Simulation summary

crystal & system & method & remark & width of a shear domain wall in the Frenkel–Kontorova model [nm] \\
\hline
bilayer of α-In₂Se₃-type In₂S₃, top layer fourfold side down and bottom layer fourfold side up, sliding from AcBbA BcCaB to AcBbA CaAbC stacking & with +2% biaxial strain applied, stacking notation starts at the bottom, capitals mark anions & r2SCAN+rVV10 & this method missed its lab check; a layer's own planes slip at some shifts, so it may keep its form only by symmetry & 3.25 \\
bilayer of PtSSe (Se-Pt-S from the bottom) on PtSSe (S-Pt-Se from the bottom) sliding from AbC AcB to AbC BaC stacking & site order: bottom to top, uppercase = anion & LDA & the same calculation in r2SCAN+rVV10 missed its lab check & 2.68 \\
parallel MoSi₂N₄ bilayer with the top layer sliding from AbBcBbA BcCaCcB to AbBcBbA CaAbAaC stacking & with -2% biaxial strain applied, stacking notation starts at the bottom, capitals mark anions & rev-vdW-DF2 & the same calculation in r2SCAN+rVV10 missed its lab check & 7.95 \\
a bilayer of WSSe (S-W-Se from the bottom) on WSSe (Se-W-S from the bottom) sliding from AbA BcB to AbA CaC stacking & at -4% biaxial strain, sites lettered from the bottom, anions in capitals & r2SCAN+rVV10 & this method missed its lab check & 5.07 \\
MoSSe homobilayer with atomic sequence Se-Mo-S-S-Mo-Se from the bottom, on the sliding pathway from AbA BcB to AbA CaC & out-of-plane pressure of 2 GPa, stacking labeled bottom to top, anions in uppercase & rev-vdW-DF2 & the same calculation in r2SCAN+rVV10 missed its lab check; sensitive to the choice of valence shells & 2.82 \\
bilayer of GaSe-type GaInSe2 (Se-Ga-In-Se from the bottom) on GaSe-type GaInSe2 (Se-In-Ga-Se from the bottom) sliding from AbbA BccB to AbbA CaaC stacking & site order: bottom to top, uppercase = anion & optB86b-vdW & the same calculation in r2SCAN+rVV10 missed its lab check; sensitive to the choice of valence shells & 3.58 \\
antiparallel MgBr₂ bilayer undergoing an interlayer translation from the AbC AcB to the AbC BaC registry & site order: bottom to top, uppercase = anion & LDA & the same calculation in r2SCAN+rVV10 missed its lab check & 3.57 \\